We ran PET-MAD-S 1.6 (machine-learned potential) on CaSn2 [#164] and found that its lowest optical-branch frequency at the BZ center (negative for an imaginary mode) is 129.6 cm⁻¹. When La2RhSe [#166] is calculated with r²SCAN, the ΔEf is -1.48 eV per atom. We ran r²SCAN on Ni3Pb [Pm-3m] (on the lattice of Pt3Pb) and found that its average distance from each atom to its closest neighbor is 2.894 Å and its average Ni-site bond length (12 nearest neighbors) is 2.894 Å. We ran PBEsol on Al3B3As4Sb2 [P3m1] (+1.5% biaxial strain in the (0001) plane, other dimensions held) (remark: without LO-TO splitting) and found that its maximum zone-center phonon frequency (no LO-TO splitting) is 594 cm⁻¹. When V4SiS8 [#216] (using the V4SiSe8 cell parameters) is calculated with r²SCAN, the net magnetic moment μ is 0.31 μB/atom. When Si13C [#119] is calculated with PET-OMat-S (machine-learned potential), the modulus of rigidity (Hill average) is 63.72 GPa, the Young's modulus (Voigt–Reuss–Hill average) is 156.1 GPa, the C11 is 180.8 GPa, the C12 is 39.78 GPa, the C13 is 62.25 GPa and the C33 is 161.4 GPa. When LaGaOTe2 [Pca21] (on the lattice of LaGaOSe2) is calculated with PBEsol, the density of states within about 0.4 eV of the Fermi energy is 0.155 states/eV per atom. We ran PBEsol on Pb2SnS3 [#71] and found that its atomic volume is 25.0 Å³ per atom.